Simulation summary

We ran r2SCAN+rVV10 on Pca21 Bi2MoO6(100) on Pbam Bi2Al4O9(100) and found that its ideal work of separation (W_sep) is 0.558 J/m2, its minimum interfacial distance is 2.10 Å and its interfacial dipole energy is 0.585 eV.
When a monoclinic MoO2(100)/cubic SrTl(111) stack, fit 2 is calculated with r2SCAN+rVV10, the ideal work of separation (W_sep) is 1.59 J/m2, the minimum interfacial distance is 2.34 Å and the contact potential V_c is 1.71 eV.